Relaxed structures from a DFT study of one H atom on free-standing pristine monolayer 1H-MoS2

They can include metastable forms, forms that only their symmetry keeps from distorting, and reference structures, such as a clean host or a free molecule. Many lattices were held, and may come from another functional. Learned potentials proposed many of the starting structures, and made any amorphous part.

A sheet (1 H, 27 Mo and 54 S atoms, net moment 1 μB), relaxed in r2SCAN+rVV10:
82
Lattice="14.2902 8.2505 0 -14.2902 8.2505 0 0 0 17" pbc="T T F"
S -6.354 3.668 6.322
S -3.181 3.674 6.328
S -0.013 3.681 6.325
S 3.186 3.677 6.325
S 6.354 3.671 6.328
S -7.941 6.418 6.327
S -4.769 6.419 6.322
S -1.595 6.422 6.322
S 1.586 6.415 6.327
S 4.766 6.42 6.321
S 7.941 6.416 6.319
S 11.116 6.418 6.324
S -9.515 9.171 6.326
S -6.348 9.168 6.324
S -3.179 9.168 6.32
S -0.003 9.162 6.321
S 3.175 9.162 6.321
S 6.352 9.167 6.319
S 9.521 9.17 6.323
S 12.687 9.171 6.326
S -4.764 11.919 6.321
S -1.589 11.91 6.323
S 1.588 11.909 6.326
S 4.763 11.909 6.322
S 3.183 14.65 6.328
S -0.008 14.652 6.328
S 1.586 0.918 6.394
Mo -0.065 1.877 7.896
Mo 3.237 1.873 7.897
Mo -4.77 4.588 7.882
Mo -1.595 4.599 7.887
Mo 1.588 4.582 7.886
Mo 4.767 4.596 7.886
Mo 7.942 4.587 7.88
Mo -9.524 7.336 7.887
Mo -6.351 7.333 7.882
Mo -3.182 7.337 7.88
Mo -0.006 7.333 7.881
Mo 3.177 7.333 7.88
Mo 6.354 7.335 7.878
Mo 9.524 7.331 7.879
Mo 12.696 7.336 7.885
Mo -7.929 10.085 7.887
Mo -4.762 10.086 7.88
Mo -1.591 10.079 7.879
Mo 1.586 10.075 7.88
Mo 4.764 10.077 7.879
Mo 7.934 10.085 7.879
Mo 11.102 10.088 7.886
Mo -3.177 12.832 7.88
Mo -0.004 12.818 7.886
Mo 3.181 12.818 7.886
Mo 6.349 12.83 7.881
Mo 1.59 15.51 7.894
S 1.585 0.919 9.329
S -3.187 3.677 9.442
S 6.361 3.676 9.441
S -7.936 6.415 9.439
S -4.768 6.419 9.44
S -1.596 6.43 9.442
S 1.587 6.422 9.437
S 4.768 6.428 9.441
S 7.94 6.418 9.438
S 11.109 6.415 9.438
S -6.34 9.166 9.441
S -3.179 9.169 9.438
S -0.004 9.163 9.439
S 3.177 9.162 9.438
S 6.352 9.166 9.437
S 9.514 9.166 9.438
S -4.763 11.918 9.438
S -1.595 11.905 9.439
S 1.588 11.902 9.441
S 4.768 11.903 9.441
S 7.935 11.916 9.439
S -0.021 14.639 9.447
S 3.195 14.638 9.449
S -0.016 3.698 9.453
S 3.189 3.696 9.454
S -9.497 9.164 9.453
S 12.669 9.165 9.451
H 1.589 0.935 10.681

A sheet (1 H, 27 Mo and 54 S atoms, net moment 1 μB), relaxed in r2SCAN+rVV10:
82
Lattice="14.2902 8.2505 0 -14.2902 8.2505 0 0 0 17" pbc="T T F"
S -1.593 0.953 6.658
S -6.364 3.678 6.678
S -3.185 3.685 6.673
S 0 3.663 6.694
S 3.166 3.657 6.699
S 6.343 3.665 6.69
S -7.948 6.424 6.693
S -4.768 6.431 6.684
S -1.591 6.426 6.689
S 1.578 6.418 6.691
S 4.75 6.414 6.683
S 7.919 6.414 6.674
S 11.079 6.4 6.661
S -12.705 9.141 6.736
S -9.538 9.169 6.706
S -6.356 9.175 6.694
S -3.173 9.181 6.703
S -0.009 9.177 6.707
S 3.163 9.172 6.693
S 6.335 9.172 6.678
S 9.514 9.173 6.67
S -4.761 11.919 6.699
S -1.569 11.933 6.74
S 1.564 11.935 6.74
S 4.742 11.93 6.703
S 3.149 14.678 6.739
S 0.004 14.664 6.792
Mo -3.189 1.851 8.226
Mo -7.944 4.588 8.25
Mo -4.772 4.592 8.238
Mo -1.596 4.588 8.243
Mo 4.756 4.585 8.248
Mo 7.93 4.588 8.246
Mo -6.354 7.339 8.249
Mo 3.169 7.332 8.247
Mo 6.339 7.336 8.237
Mo 9.504 7.335 8.228
Mo 12.636 7.371 8.176
Mo 4.757 10.085 8.249
Mo 7.928 10.09 8.231
Mo -0.003 1.837 8.263
Mo 3.172 1.835 8.275
Mo 1.581 4.588 8.253
Mo -12.692 7.339 8.343
Mo -9.519 7.339 8.268
Mo -3.18 7.339 8.25
Mo -0.006 7.335 8.255
Mo -7.943 10.089 8.256
Mo -4.771 10.088 8.258
Mo -1.592 10.087 8.278
Mo 1.586 10.076 8.269
Mo -3.182 12.834 8.268
Mo 0 12.822 8.345
Mo 3.173 12.835 8.287
S -6.352 3.666 9.798
S -3.188 3.673 9.796
S -0.012 3.678 9.81
S 3.172 3.681 9.816
S 6.346 3.676 9.81
S -7.926 6.416 9.815
S -4.767 6.418 9.805
S -1.597 6.415 9.809
S 1.584 6.419 9.812
S 4.76 6.419 9.803
S 7.925 6.426 9.798
S 11.092 6.432 9.793
S -9.52 9.176 9.827
S -6.357 9.17 9.814
S -3.189 9.163 9.821
S -0.004 9.156 9.828
S 3.183 9.155 9.814
S 6.351 9.168 9.798
S 9.516 9.174 9.783
S 12.679 9.178 9.79
S -4.78 11.922 9.815
S 4.775 11.91 9.821
S 1.582 0.951 9.851
S -11.058 6.417 9.854
S -1.62 11.905 9.855
S 1.616 11.868 9.855
S 0.29 14.5 10.166
H -0.878 15.166 10.342

A sheet (1 H, 27 Mo and 54 S atoms, net moment 1 μB), relaxed in r2SCAN+rVV10:
82
Lattice="14.2902 8.2505 0 -14.2902 8.2505 0 0 0 17" pbc="T T F"
S -1.587 0.918 6.417
S 1.57 0.908 6.448
S -0.01 3.644 6.42
S -3.181 3.663 6.4
S 3.17 3.692 6.356
S 6.351 3.668 6.372
S -7.952 6.413 6.393
S -4.769 6.41 6.39
S -1.592 6.404 6.398
S 1.577 6.409 6.394
S 4.758 6.428 6.376
S 7.934 6.42 6.38
S 11.112 6.416 6.392
S -9.509 9.152 6.356
S -6.345 9.158 6.376
S -3.177 9.157 6.386
S -0.005 9.16 6.392
S 3.167 9.167 6.39
S 6.342 9.172 6.386
S 9.519 9.168 6.391
S -4.764 11.913 6.38
S -1.591 11.911 6.39
S 1.581 11.915 6.399
S 4.75 11.92 6.397
S 7.93 11.918 6.392
S 0 14.669 6.416
S 3.151 14.671 6.418
Mo 3.216 1.858 7.88
Mo 4.761 4.591 7.929
Mo 7.935 4.582 7.935
Mo -6.357 7.331 7.945
Mo 3.17 7.332 7.946
Mo 6.345 7.335 7.941
Mo 9.517 7.331 7.947
Mo -7.934 10.079 7.928
Mo -4.766 10.079 7.94
Mo -1.594 10.076 7.949
Mo 4.754 10.083 7.95
Mo 7.928 10.083 7.949
Mo -3.184 12.828 7.946
Mo -0.021 1.823 8.007
Mo -4.773 4.581 7.954
Mo -1.597 4.578 7.966
Mo 1.582 4.577 7.957
Mo -9.536 7.333 7.956
Mo -3.182 7.328 7.95
Mo -0.006 7.329 7.954
Mo 12.687 7.325 7.965
Mo 1.58 10.078 7.954
Mo 11.097 10.082 7.96
Mo -0.011 12.82 7.959
Mo 3.165 12.83 7.965
Mo 6.343 12.832 7.953
Mo 1.568 15.571 8.006
S -3.193 3.666 9.521
S -0.005 3.682 9.533
S 3.184 3.656 9.488
S 6.346 3.665 9.486
S -7.943 6.419 9.509
S -4.773 6.417 9.51
S -1.597 6.419 9.515
S 1.587 6.414 9.51
S 4.761 6.413 9.499
S 7.928 6.411 9.5
S 11.093 6.405 9.513
S -9.532 9.18 9.488
S -6.357 9.168 9.499
S -3.185 9.163 9.506
S -0.008 9.162 9.512
S 3.17 9.161 9.509
S 6.342 9.163 9.506
S 9.505 9.16 9.511
S 12.657 9.157 9.531
S -4.775 11.912 9.5
S -1.605 11.903 9.51
S 1.578 11.904 9.52
S 4.76 11.91 9.515
S 7.929 11.915 9.512
S -0.032 14.634 9.53
S 3.186 14.656 9.532
S 1.479 0.853 9.687
H -13.681 8.595 10.644

A sheet (1 H, 27 Mo and 54 S atoms, net moment 1 μB), relaxed in r2SCAN+rVV10:
82
Lattice="14.2902 8.2505 0 -14.2902 8.2505 0 0 0 17" pbc="T T F"
S -1.588 0.916 5.906
S 1.586 0.916 5.906
S -6.352 3.667 5.904
S -3.177 3.666 5.905
S -0.001 3.666 5.905
S 3.175 3.666 5.905
S 6.35 3.666 5.904
S -11.117 6.417 5.904
S -7.94 6.416 5.904
S -4.764 6.416 5.904
S -1.589 6.416 5.904
S 1.586 6.416 5.904
S 4.762 6.416 5.904
S 7.938 6.416 5.904
S 11.115 6.417 5.905
S -9.529 9.167 5.904
S -6.352 9.166 5.904
S -3.177 9.166 5.904
S -0.001 9.166 5.904
S 3.174 9.166 5.904
S 6.35 9.166 5.904
S 9.527 9.167 5.905
S -4.765 11.917 5.903
S -1.589 11.916 5.905
S 1.586 11.916 5.904
S 4.762 11.917 5.904
S -0.001 14.667 5.905
Mo -3.176 1.833 7.465
Mo -0.001 1.833 7.466
Mo 3.174 1.833 7.464
Mo -7.94 4.583 7.463
Mo -4.765 4.583 7.464
Mo -1.589 4.584 7.464
Mo 1.586 4.583 7.464
Mo 4.763 4.583 7.464
Mo 7.938 4.582 7.464
Mo -9.528 7.334 7.463
Mo -6.352 7.333 7.463
Mo -3.176 7.333 7.463
Mo -0.002 7.332 7.464
Mo 3.174 7.332 7.463
Mo 6.35 7.332 7.463
Mo 9.527 7.333 7.464
Mo 12.702 7.333 7.465
Mo -7.94 10.083 7.463
Mo -4.764 10.083 7.463
Mo -1.589 10.083 7.463
Mo 1.586 10.083 7.463
Mo 4.762 10.083 7.463
Mo 7.939 10.084 7.464
Mo -3.177 12.833 7.463
Mo -0.001 12.833 7.464
Mo 3.174 12.833 7.463
Mo 1.586 15.583 7.465
S -1.588 0.916 9.026
S 1.586 0.915 9.025
S -6.352 3.667 9.023
S -3.177 3.668 9.023
S -0.001 3.667 9.024
S 3.175 3.667 9.023
S 6.35 3.666 9.023
S -11.116 6.416 9.023
S -7.94 6.417 9.023
S -4.764 6.417 9.023
S -1.589 6.417 9.023
S 1.586 6.416 9.023
S 4.762 6.416 9.023
S 7.938 6.416 9.023
S 11.114 6.416 9.024
S -9.528 9.166 9.023
S -6.352 9.166 9.022
S -3.177 9.166 9.022
S -0.002 9.166 9.023
S 3.174 9.166 9.023
S 6.35 9.166 9.022
S 9.526 9.166 9.023
S -4.764 11.916 9.023
S -1.589 11.916 9.023
S 1.586 11.916 9.023
S 4.762 11.917 9.023
S -0.001 14.666 9.025
H 0.002 1.892 11.096

A sheet (1 H, 27 Mo and 54 S atoms, net moment 1 μB), relaxed in r2SCAN+rVV10:
82
Lattice="14.2902 8.2505 0 -14.2902 8.2505 0 0 0 17" pbc="T T F"
S -6.354 3.667 6.941
S -3.178 3.669 6.943
S 0.003 3.699 6.923
S 3.181 3.682 6.942
S 6.353 3.668 6.941
S -7.941 6.416 6.941
S -4.767 6.416 6.941
S -1.591 6.421 6.942
S 1.591 6.426 6.941
S 4.766 6.422 6.941
S 7.935 6.417 6.942
S -12.666 9.182 6.925
S -9.52 9.171 6.942
S -6.352 9.164 6.939
S -3.18 9.162 6.939
S 0 9.164 6.942
S 3.179 9.168 6.941
S 6.35 9.169 6.942
S 9.524 9.167 6.943
S 12.689 9.173 6.937
S -4.769 11.911 6.939
S -1.599 11.901 6.94
S 1.589 11.906 6.942
S 4.763 11.918 6.942
S 0.003 14.62 6.922
S -3.197 14.651 6.925
S 3.173 14.667 6.938
H -0.035 0.025 8.499
Mo -3.185 1.839 8.5
Mo 0.03 1.907 8.5
Mo 3.191 1.851 8.499
Mo -7.941 4.584 8.5
Mo -4.767 4.585 8.5
Mo -1.586 4.589 8.5
Mo 1.589 4.598 8.501
Mo 4.768 4.59 8.5
Mo 7.939 4.582 8.499
Mo -9.531 7.331 8.499
Mo -6.354 7.333 8.499
Mo -3.18 7.334 8.499
Mo 0 7.334 8.501
Mo 3.178 7.338 8.501
Mo 6.35 7.336 8.501
Mo 9.526 7.329 8.5
Mo -7.934 10.084 8.499
Mo -4.766 10.08 8.499
Mo -1.593 10.075 8.5
Mo 1.59 10.077 8.501
Mo 4.763 10.086 8.501
Mo 7.936 10.084 8.501
Mo -3.186 12.826 8.499
Mo -0.008 12.807 8.499
Mo 3.176 12.837 8.5
Mo -1.622 15.519 8.499
Mo 1.592 15.571 8.499
S -6.354 3.668 10.059
S -3.178 3.669 10.058
S 0.003 3.698 10.078
S 3.182 3.682 10.059
S 6.353 3.667 10.058
S -11.117 6.417 10.061
S -7.941 6.417 10.058
S -4.767 6.417 10.058
S -1.591 6.421 10.059
S 1.591 6.426 10.061
S 4.766 6.421 10.061
S 7.936 6.417 10.058
S -12.666 9.182 10.074
S -9.52 9.171 10.057
S -6.352 9.165 10.059
S -3.18 9.162 10.06
S -0.001 9.165 10.059
S 3.178 9.168 10.061
S 6.351 9.168 10.06
S 9.525 9.167 10.058
S 12.689 9.173 10.063
S -4.769 11.911 10.059
S -1.599 11.902 10.059
S 1.589 11.906 10.058
S 4.763 11.919 10.059
S 0.003 14.62 10.076
S -3.196 14.65 10.074
